{"compound": "MgRuAs", "space_group": "P4/nmm", "system": "neutral Ru vacancy, 24-atom cell, from the pure elements", "method": "r2SCAN meta-GGA", "formation energy E_f [eV]": 0.36}
{"compound": "lead cadmium tin telluride PbCdSn2Te4", "space_group": "P2/m, No. 10", "system": "neutral Te-site vacancy (next to 1 Cd, 2 Pb and 3 Sn), pure-element reservoirs, 32-atom supercell", "method": "r²SCAN+rVV10+SOC", "remark": "doubtful: it includes the strain energy of another functional's geometry", "formation energy E_f [eV]": 2.14}
{"compound": "ordered Hg0.5Zn0.5Se", "space_group": "Pmn21, No. 31", "system": "neutral F interstitial, pure-element reservoirs, 32-atom supercell", "method": "r2SCAN meta-GGA", "formation energy E_f [eV]": -1.61}
{"compound": "spinel Co2CuO4", "system": "neutral Co-site vacancy, pure-element reservoirs, 28-atom supercell", "method": "HSE06 hybrid DFT", "remark": "doubtful: it includes the strain energy of another functional's geometry", "formation energy E_f [eV]": 6.90}
{"compound": "Cd2HgZn3Te6", "space_group": "Pm", "system": "neutral Te vacancy (site 2 of 6), 24-atom cell, from the pure elements", "method": "MACE-MPA-0 (machine-learned potential)", "formation energy E_f [eV]": 2.60}
{"compound": "strontium lead tin telluride SrPb2SnTe4", "space_group": "P4/mmm, No. 123", "system": "neutral H interstitial, pure-element reservoirs, 32-atom supercell", "method": "HSE06 hybrid DFT", "remark": "doubtful: it includes the strain energy of another functional's geometry", "formation energy E_f [eV]": 1.25}
{"compound": "ordered In0.375Ga0.625As", "space_group": "P1, No. 1", "system": "neutral In-site vacancy (site 3 of 3), pure-element reservoirs, 32-atom supercell", "method": "r2SCAN meta-GGA", "remark": "doubtful", "formation energy E_f [eV]": 3.58}
{"compound": "strontium calcium molybdenum nitride Sr2CaMoN4", "space_group": "Pmn21, No. 31", "system": "neutral native Sr interstitial, pure-element reservoirs, 32-atom supercell", "method": "DFT-LDA", "remark": "doubtful: it includes the strain energy of another functional's geometry", "formation energy E_f [eV]": 1.36}
{"compound": "ordered ScAs0.5Sb0.5", "space_group": "P63/mmc, No. 194", "system": "neutral Li interstitial, pure-element reservoirs, 32-atom supercell", "method": "DFT (PBEsol)", "formation energy E_f [eV]": -0.30}
{"compound": "K2HfPoO6", "space_group": "Fm-3m", "system": "neutral Hf-on-K antisite, 30-atom cell, from the pure elements", "method": "r2SCAN meta-GGA", "remark": "doubtful", "formation energy E_f [eV]": -2.11}
{"compound": "In2Ga2AlN5", "space_group": "Cm", "system": "neutral Ga interstitial, 30-atom cell, from the pure elements", "method": "vdW-DF-cx", "remark": "doubtful: it includes the strain energy of another functional's geometry", "formation energy E_f [eV]": 6.55}
{"compound": "Sr6PdNi intermetallic", "space_group": "P-31c, No. 163", "system": "neutral Ni-on-Pd antisite, pure-element reservoirs, 32-atom supercell", "method": "rMS-RPBEl", "remark": "doubtful: it includes the strain energy of another functional's geometry", "formation energy E_f [eV]": 1.40}
{"compound": "Ca2Pd2Cu intermetallic", "space_group": "Immm, No. 71", "system": "neutral Pd-site vacancy, pure-element reservoirs, 30-atom supercell", "method": "MS-PBEl", "remark": "doubtful: it includes the strain energy of another functional's geometry", "formation energy E_f [eV]": 1.72}
{"compound": "cobalt platinum germanide CoPtGe2", "space_group": "P21/m, No. 11", "system": "neutral Co-on-Pt antisite, pure-element reservoirs, 32-atom supercell", "method": "MS-B86bl", "remark": "doubtful: it includes the strain energy of another functional's geometry", "formation energy E_f [eV]": 0.98}
{"compound": "CdZn4Se4Te", "space_group": "Cm", "system": "neutral Se vacancy (site 1 of 4), 30-atom cell, from the pure elements", "method": "HSE06 hybrid DFT", "remark": "doubtful: it includes the strain energy of another functional's geometry", "formation energy E_f [eV]": 3.29}
{"compound": "BaAgGa3 intermetallic", "space_group": "I4mm, No. 107", "system": "neutral Ba-site vacancy, pure-element reservoirs, 25-atom supercell", "method": "HSE06 hybrid DFT", "remark": "doubtful: it includes the strain energy of another functional's geometry", "formation energy E_f [eV]": 3.46}
{"compound": "Mo8Ru intermetallic", "space_group": "I4/mmm, No. 139", "system": "neutral Ru-on-Mo antisite (next to 8 Mo), 27-site supercell, μ_Ru at the Ru-rich limit", "method": "r²SCAN+SOC", "formation energy E_f [eV]": 0.74}
{"compound": "ordered BaIn0.5Ga3.5", "space_group": "P-4m2, No. 115", "system": "neutral In-on-Ga antisite (site 2 of 5), pure-element reservoirs, 30-atom supercell", "method": "PET-OMat-S (machine-learned potential)", "formation energy E_f [eV]": 0.15}
{"compound": "calcium bismuth antimonide Ca3Bi2Sb", "space_group": "P-31m, No. 162", "system": "neutral Bi-site vacancy, pure-element reservoirs, 36-atom supercell", "method": "DFT-LDA", "remark": "doubtful: it includes the strain energy of another functional's geometry", "formation energy E_f [eV]": 1.04}
{"compound": "Zr5Ni2 intermetallic", "space_group": "P-1, No. 2", "system": "neutral Ni-on-Zr antisite (site 3 of 3), 28-site supercell, μ_Zr at the Zr-rich limit", "method": "OFR2", "remark": "doubtful: it includes the strain energy of another functional's geometry", "formation energy E_f [eV]": 1.21}
{"compound": "titanium tantalum niobium carbide Ti2TaNbC2", "space_group": "P3m1, No. 156", "system": "neutral C-site vacancy (next to 3 Nb and 3 Ta), pure-element reservoirs, 48-atom supercell", "method": "r2SCAN meta-GGA", "formation energy E_f [eV]": 2.83}
{"compound": "RuCo2Ni3Al6", "space_group": "I4mm", "system": "neutral Co-on-Ni antisite (site 3 of 3), 24-atom cell, from the pure elements", "method": "r2SCAN meta-GGA", "formation energy E_f [eV]": 0.31}
{"compound": "cesium gold tin sulfide Cs2Au2SnS4", "space_group": "Fddd, No. 70", "system": "neutral H interstitial, pure-element reservoirs, 36-atom supercell", "method": "DFT (PBEsol)", "remark": "doubtful: it relaxed to a cell whose proportions differ from the given one's by over 8%", "formation energy E_f [eV]": 0.86}
{"compound": "niobium tungsten molybdenum sulfide NbWMoS6", "space_group": "P3m1, No. 156", "system": "neutral S-on-W antisite, pure-element reservoirs, 36-atom supercell", "method": "r²SCAN+D3(BJ)", "formation energy E_f [eV]": 6.45}
{"compound": "titanium tungsten aluminum carbide Ti3WAl2C2", "space_group": "P3m1, No. 156", "system": "neutral C-site vacancy (next to 6 Ti), pure-element reservoirs, 32-atom supercell", "method": "r²SCAN+SOC", "formation energy E_f [eV]": 3.19}
{"compound": "calcium scandium selenide CaScSe2", "space_group": "P4/nmm, No. 129", "system": "neutral C interstitial, pure-element reservoirs, 32-atom supercell", "method": "WC", "remark": "doubtful: it includes the strain energy of another functional's geometry", "formation energy E_f [eV]": 2.19}
{"compound": "Ni5Pt3Ge5Si3", "space_group": "Cm, No. 8", "system": "neutral Ni-on-Ge antisite (site 2 of 4), pure-element reservoirs, 32-atom supercell", "method": "DFT-LDA", "remark": "doubtful: it includes the strain energy of another functional's geometry", "formation energy E_f [eV]": 1.63}
{"compound": "LaPdCuZn", "space_group": "R3m", "system": "neutral Cu-on-Pd antisite, 32-atom cell, from the pure elements", "method": "DFT (PBEsol)", "formation energy E_f [eV]": 1.06}
{"compound": "gallium aluminum nitride Ga2AlN3", "space_group": "C2221, No. 20", "system": "neutral H interstitial, pure-element reservoirs, 48-atom supercell", "method": "r²SCAN+D3(BJ)", "formation energy E_f [eV]": 3.45}
{"compound": "strontium copper iron arsenide Sr3Cu2Fe2As4", "space_group": "P-3m1, No. 164", "system": "neutral Sr-site vacancy (next to 6 As, 3 Cu and 3 Fe), pure-element reservoirs, 33-atom supercell", "method": "HSE06 hybrid DFT", "remark": "doubtful: it includes the strain energy of another functional's geometry", "formation energy E_f [eV]": 3.65}
{"compound": "Si11C", "space_group": "Pmm2", "system": "neutral Si interstitial, 48-atom cell, Si-rich", "method": "DFT-LDA", "remark": "doubtful: it includes the strain energy of another functional's geometry", "formation energy E_f [eV]": 1.07}
{"compound": "NaSr2RuO6", "space_group": "P21/c", "system": "neutral Ru vacancy, 40-atom cell, from the pure elements", "method": "r²SCAN+rVV10", "remark": "doubtful: it includes the strain energy of another functional's geometry", "formation energy E_f [eV]": 11.54}